Calculated properties

## Ba₃Sr₂Au₃ (No. 8)
DFT (r2SCAN) results
plasma frequency: 1.92 eV
rms Fermi velocity: 2.92 ×10⁵ m/s
resistivity times mean free path: 40.7 ×10⁻¹⁶ Ω m²
lowest plasma frequency: 1.23 eV
highest plasma frequency: 2.67 eV
resistivity times mean free path along best axis: 21.9 ×10⁻¹⁶ Ω m²

## LaSc₂MgCu₄ (No. 166)
DFT (r2SCAN) results
plasma frequency: 3.27 eV
rms Fermi velocity: 3.52 ×10⁵ m/s
resistivity times mean free path: 16.9 ×10⁻¹⁶ Ω m²
lowest plasma frequency: 3.18 eV
highest plasma frequency: 3.43 eV
resistivity times mean free path along best axis: 15.8 ×10⁻¹⁶ Ω m²

## YMn₂P₂ (No. 139)
DFT (r2SCAN) results
plasma frequency: 2.41 eV
rms Fermi velocity: 2.56 ×10⁵ m/s
resistivity times mean free path: 23.8 ×10⁻¹⁶ Ω m²
lowest plasma frequency: 2.38 eV
highest plasma frequency: 2.47 eV
resistivity times mean free path along best axis: 22.0 ×10⁻¹⁶ Ω m²

## CoRh₄Ge₂ (No. 166)
DFT (r2SCAN) results
plasma frequency: 3.97 eV
rms Fermi velocity: 5.26 ×10⁵ m/s
resistivity times mean free path: 17.4 ×10⁻¹⁶ Ω m²
lowest plasma frequency: 2.29 eV
highest plasma frequency: 4.58 eV
resistivity times mean free path along best axis: 13.4 ×10⁻¹⁶ Ω m²

## Ba₂AuZn₄Al₃ (No. 115)
DFT (r2SCAN) results
plasma frequency: 4.33 eV
rms Fermi velocity: 6.14 ×10⁵ m/s
resistivity times mean free path: 17.3 ×10⁻¹⁶ Ω m²
lowest plasma frequency: 3.25 eV
highest plasma frequency: 4.77 eV
resistivity times mean free path along best axis: 14.2 ×10⁻¹⁶ Ω m²

## Y₂PtGa (No. 11)
DFT (r2SCAN) results
plasma frequency: 3.06 eV
rms Fermi velocity: 3.44 ×10⁵ m/s
resistivity times mean free path: 19.4 ×10⁻¹⁶ Ω m²
lowest plasma frequency: 2.55 eV
highest plasma frequency: 3.31 eV
resistivity times mean free path along best axis: 17.0 ×10⁻¹⁶ Ω m²

## CrFe₃ (No. 223)
DFT (r2SCAN) results
plasma frequency: 3.46 eV
rms Fermi velocity: 3.29 ×10⁵ m/s
resistivity times mean free path: 15.0 ×10⁻¹⁶ Ω m²
spin polarisation of current: 18 %

## V₄W₃Rh (No. 47)
DFT (r2SCAN) results
plasma frequency: 4.88 eV
rms Fermi velocity: 4.51 ×10⁵ m/s
resistivity times mean free path: 10.5 ×10⁻¹⁶ Ω m²
lowest plasma frequency: 4.60 eV
highest plasma frequency: 5.15 eV
resistivity times mean free path along best axis: 9.25 ×10⁻¹⁶ Ω m²